Simulation summary

We ran r2SCAN meta-GGA on a F$_\text{O}$ center in α-quartz O$_2$Si (charge -1, atom: F with 1 Si at 1.72 Å, part of the defect) and found that its QTAIM atomic charge of F in the ground state is -0.89 e. When an F atom (bonded to W, and to Al of the surface; one of 3 alike) of intact adsorbed WF6 on amorphous Al2O3 with 7.2 F per nm² (coverage 0.90 per nm²) is calculated with r²SCAN on r²SCAN+rVV10 geometries (remark: one small patch, and a learned potential made the glass; the surface is metastable, as it has a lower form; a bond of the surface opens), the atoms-in-molecules (AIM) charge on F in the ground state is -0.73 e, the net Bader charge of the core-ionized fluorine atom, core-hole charge included is -0.02 e, the gain in QTAIM electron population of the adsorbate due to the core hole (exaggerates the charge transfer) is 0.18 and the highest minus lowest initial-state F 1s core-level shift (CLS) among like atoms is 0.15 eV. When an F atom (bonded to Xe, and to Hf of the surface) of intact adsorbed XeF2 on a-HfO$_2$ functionalized with OH at 6.7 groups/nm² (at a coverage of 0.84/nm²) is calculated with r²SCAN on r²SCAN+rVV10 geometries (remark: one small patch, and a learned potential made the glass; at best metastable, as a reacted form is lower; less sure, as electrons probably drifted into a level that the hole pulls down), the net Bader charge of the core-ionized fluorine atom, core-hole charge included is -0.02 e and the gain in QTAIM electron population of the adsorbate due to the core hole (exaggerates the charge transfer) is 0.37.